DFT results

Calculations on monoclinic CdZn$_{2}$Te$_{3}$ in Cc with r2SCAN and r2SCAN+rVV10 (remark: signs depend on the cell's orientation) yield an ionic contribution to the Pockels coefficient r$_{33}$ of -0.38 pm/V, an ionic contribution to the Pockels coefficient r$_{11}$ of 0.24 pm/V, an ionic contribution to the Pockels coefficient r$_{62}$ of -0.25 pm/V, an ionic contribution to the Pockels coefficient r$_{21}$ of -0.27 pm/V, an ionic contribution to the Pockels coefficient r$_{23}$ of 0.22 pm/V and an ionic contribution to the Pockels coefficient r$_{42}$ of 0.17 pm/V. Calculations on BaAgP3O9 in P212121 with r2SCAN meta-GGA (remark: signs depend on the cell's orientation) yield an ionic contribution to the Pockels coefficient r$_{41}$ of -0.05 pm/V, an ionic contribution to the Pockels coefficient r$_{52}$ of -0.02 pm/V and an ionic contribution to the Pockels coefficient r$_{63}$ of 0.04 pm/V. Calculations on Ag2MgTiSe4 in I-4 with r2SCAN and r2SCAN+rVV10 (remark: signs depend on the cell's orientation) yield an ionic contribution to the Pockels coefficient r$_{41}$ of -2.16 pm/V, an ionic contribution to the Pockels coefficient r$_{63}$ of -1.23 pm/V, an ionic contribution to the Pockels coefficient r$_{13}$ of -0.32 pm/V and an ionic contribution to the Pockels coefficient r$_{51}$ of -0.51 pm/V. Calculations on trigonal AlGeP in P3m1 with r2SCAN meta-GGA (remark: signs depend on the cell's orientation) yield an ionic contribution to the Pockels coefficient r$_{33}$ of -1.08 pm/V, an ionic contribution to the Pockels coefficient r$_{13}$ of 0.01 pm/V, an ionic contribution to the Pockels coefficient r$_{51}$ of 0.13 pm/V and an ionic contribution to the Pockels coefficient r$_{22}$ of 0.26 pm/V. With r2SCAN meta-GGA, we obtain for monoclinic BaBe(PO$_{4}$)F in Cc (remark: signs depend on the cell's orientation) an ionic contribution to the Pockels coefficient r$_{33}$ of -2.12 pm/V, an ionic contribution to the Pockels coefficient r$_{53}$ of 1.38 pm/V, an ionic contribution to the Pockels coefficient r$_{23}$ of 1.49 pm/V, an ionic contribution to the Pockels coefficient r$_{62}$ of -1.07 pm/V, an ionic contribution to the Pockels coefficient r$_{21}$ of -0.80 pm/V and an ionic contribution to the Pockels coefficient r$_{31}$ of 0.97 pm/V. Calculations on paralstonite barium calcium carbonate with r2SCAN meta-GGA (remark: signs depend on the cell's orientation) yield an ionic contribution to the Pockels coefficient r$_{11}$ of 0.21 pm/V and an ionic contribution to the Pockels coefficient r$_{41}$ of -0.13 pm/V. With r2SCAN meta-GGA, we obtain for hexagonal LiZnSb in P63mc (remark: signs depend on the cell's orientation) an ionic contribution to the Pockels coefficient r$_{33}$ of -0.24 pm/V, an ionic contribution to the Pockels coefficient r$_{13}$ of -2.04 pm/V and an ionic contribution to the Pockels coefficient r$_{51}$ of -0.55 pm/V. Calculations on huntite-type yttrium gallium borate in R32 with r2SCAN meta-GGA (remark: signs depend on the cell's orientation) yield an ionic contribution to the Pockels coefficient r$_{11}$ of -0.54 pm/V and an ionic contribution to the Pockels coefficient r$_{41}$ of -0.08 pm/V. With r2SCAN meta-GGA, we obtain for triclinic Sr$_{6}$Nb$_{2}$O$_{11}$ in P1 (remark: signs depend on the cell's orientation) an ionic contribution to the Pockels coefficient r$_{22}$ of -0.57 pm/V, an ionic contribution to the Pockels coefficient r$_{21}$ of -0.44 pm/V, an ionic contribution to the Pockels coefficient r$_{62}$ of -0.35 pm/V, an ionic contribution to the Pockels coefficient r$_{32}$ of 0.12 pm/V, an ionic contribution to the Pockels coefficient r$_{61}$ of -0.24 pm/V and an ionic contribution to the Pockels coefficient r$_{43}$ of 0.00 pm/V. Calculations on monoclinic Mg$_{2}$Cd$_{2}$Te$_{3}$Se in C2 with r2SCAN and r2SCAN+rVV10 (remark: signs depend on the cell's orientation) yield an ionic contribution to the Pockels coefficient r$_{61}$ of 0.57 pm/V, an ionic contribution to the Pockels coefficient r$_{32}$ of -0.39 pm/V, an ionic contribution to the Pockels coefficient r$_{43}$ of -0.34 pm/V, an ionic contribution to the Pockels coefficient r$_{12}$ of 0.24 pm/V, an ionic contribution to the Pockels coefficient r$_{41}$ of -0.45 pm/V and an ionic contribution to the Pockels coefficient r$_{52}$ of -0.22 pm/V. Calculations on AgCd2AlTe4 in I-42m with r2SCAN and r2SCAN+rVV10 (remark: signs depend on the cell's orientation) yield an ionic contribution to the Pockels coefficient r$_{41}$ of 1.16 pm/V and an ionic contribution to the Pockels coefficient r$_{63}$ of 0.52 pm/V.